Simulation summary

At the PBEsol, from the optical spectrum level, LiMgGe in F4̄3m (wavelength: 300, thickness: 10) shows an intraband plasma frequency of 5.29 eV.

At the r²SCAN, from the optical spectrum level, Sr₂Pt in Fm3̄m shows an intraband plasma frequency of 1.60 eV.

According to PBEsol, from the optical spectrum, AgMoO₃ in Pm3̄m (wavelength: 633, thickness: 200) has an intraband plasma frequency of 4.92 eV.

According to r²SCAN, from the optical spectrum, ZrSnTe in P4/nmm has an intraband plasma frequency of 2.29 eV.

At the PBEsol, from the optical spectrum level, SrIrGe₃ in I4mm (wavelength: 532, thickness: 10) shows an intraband plasma frequency of 4.06 eV.

According to PBEsol, from the optical spectrum, MgCuSn in P4/nmm (wavelength: 633, thickness: 10) has an intraband plasma frequency of 6.13 eV.

At the PBEsol, from the optical spectrum level, BaPd₂Sn₂ in P4/nmm (wavelength: 532, thickness: 10) shows an intraband plasma frequency of 4.35 eV.

According to r²SCAN, from the optical spectrum, CsTaNbTe4 in Pmm2 has an intraband plasma frequency of 1.55 eV.

At the r²SCAN, from the optical spectrum level, NaPtB in Cmce shows an intraband plasma frequency of 4.58 eV.

At the r²SCAN, from the optical spectrum level, Li₅Pt₃Sb₄ in P4̄3m shows an intraband plasma frequency of 3.99 eV.

According to r²SCAN+rVV10, from the optical spectrum, NaTh₂S₆ in Pmm2 has an intraband plasma frequency of 2.75 eV.

At the r²SCAN, from the optical spectrum level, Heusler LuPd₂In shows an intraband plasma frequency of 6.31 eV.

At the r²SCAN, from the optical spectrum level, Ra₅Ba in Cmmm (wavelength: 633, thickness: 10) shows an intraband plasma frequency of 2.68 eV.

According to r²SCAN, from the optical spectrum, Ni2AlGe in Fm-3m has an intraband plasma frequency of 6.44 eV.

At the r²SCAN+rVV10, from the optical spectrum level, Ca₂PtAuAs₂ in P6̄m2 (wavelength: 633, thickness: 10) shows an intraband plasma frequency of 4.01 eV.

According to r²SCAN, from the optical spectrum, BaZnGe in P6₃/mmc has an intraband plasma frequency of 1.87 eV.

At the r²SCAN+rVV10, from the optical spectrum level, Y2SeI2 in P-3m1 (wavelength: 440, thickness: 10) shows an intraband plasma frequency of 2.04 eV.

At the r²SCAN, from the optical spectrum level, Mg₅HgIn₃Al in P4mm shows an intraband plasma frequency of 8.45 eV.

At the r²SCAN, from the optical spectrum level, Lu₂TlC in P6₃/mmc shows an intraband plasma frequency of 3.50 eV.

At the r²SCAN, from the optical spectrum level, Th7Ru3 in P63mc shows an intraband plasma frequency of 2.04 eV.

According to r²SCAN, from the optical spectrum, B2 NiGa in Pm3̄m has an intraband plasma frequency of 7.40 eV.

According to r²SCAN, from the optical spectrum, Mg3Se8 in R-3 has an intraband plasma frequency of 2.01 eV.

According to PBE, from the optical spectrum, PtAlSi in F-43m (wavelength: 633, thickness: 10) has an intraband plasma frequency of 6.98 eV.

At the r²SCAN, from the optical spectrum level, CsSe in P6₃/m shows an intraband plasma frequency of 2.12 eV.